| Compound | Symmetry | Case | Method | Remark | Result |
|---|---|---|---|---|---|
| hexagonal NbTa2N3 | P-62m | (0001)-plane biaxial strain: -1% | PBEsol | - | density of states within about 0.4 eV of the Fermi level 0.076 states/eV per atom; energy relative to the unstrained cell 5.510 meV/atom; mean in-plane stress, positive in tension -8.446 GPa |
| polydymite (trinickel tetrasulfide) | - | - | LDA | - | density of states within about 0.4 eV of the Fermi level 0.558 states/eV per atom |
| FeCoSn2 | P6/mmm | +3.6% biaxial strain in the (0001) plane | PBE | - | density of states within about 0.4 eV of the Fermi level 0.863 states/eV per atom; spin polarisation near the Fermi level -11.71 %; largest spin moment on one atom 2.150 μB; mean in-plane stress, positive in tension 7.705 GPa |
| tetragonal yttrium chromate(V) (YCrO4) | I4_1/a | (001)-plane biaxial strain: -2% | PW91 | - | density of states within about 0.4 eV of the Fermi level 0.358 states/eV per atom; spin polarisation near the Fermi level 94.21 %; largest spin moment on one atom 0.905 μB |
| monoclinic trivanadium tetrasulfide (V3S4) | C2/m | ferromagnetic (010) planes stacked antiferromagnetically | r²SCAN+rVV10 | - | density of states within about 0.4 eV of the Fermi level 0.313 states/eV per atom; largest spin moment on one atom 1.835 μB |
| cubic cobalt manganite (CoMn2O4) | Fd-3m | - | RPBE | not the ground state | density of states within about 0.4 eV of the Fermi level 0.525 states/eV per atom; spin polarisation near the Fermi level -97.64 %; largest spin moment on one atom 2.238 μB |
| hexagonal NbW3S4Se4 | P-6m2 | - | PBE | doubtful | density of states within about 0.4 eV of the Fermi level 0.227 states/eV per atom |
| MoC | P63/mmc | on the lattice of MoN | PBEsol | - | density of states within about 0.4 eV of the Fermi level 0.336 states/eV per atom |